[ωB97X-D3(BJ)] gaseous Zr(NMe2)3(SMe), name: tris(dimethylamido)(methanethiolato)zirconium: largest ∠N–Zr–S = 112 °
[LAK on r2SCAN geometries] non-crystalline Ga2O3, O atom (bonded to 3 Ga; 3.97 Å from the defect) at interstitial H (charge -1; as a hydroxyl; nearest metals Ga at 2.4 Å, Ga at 2.5 Å, Ga at 2.8 Å, Ga at 3.0 Å and Ga at 3.0 Å) (remark: such values missed their lab check; a learned potential made the glass; metals trap two of the electrons; includes a lasting rearrangement of the glass): ¹⁷O quadrupolar coupling constant C_Q = 5.56 MHz
[r2SCAN+rVV10] a-SiO2 slab with a surface OH concentration of 4.1 per nm², reaction O-H* + O-Pd(hfac)* → (O)2Pd* + Hhfac (later ligand exchange; following O-H* + Pd(hfac)2 → O-Pd(hfac)* + Hhfac; the grafted Pd is bonded to one O and one OH of the surface), A_cell = 1.45 nm² (remark: may be largely strain; one patch of a glass that a learned potential made): equilibrium length of the product's newly created Pd-O bond = 1.89 Å
[r2SCAN+rVV10 with HSE06 band edges] sphalerite zinc telluride, Pt at an interstitial site (Pt_i) (remark: a lower state may be missing): highest stable charge state = 1 e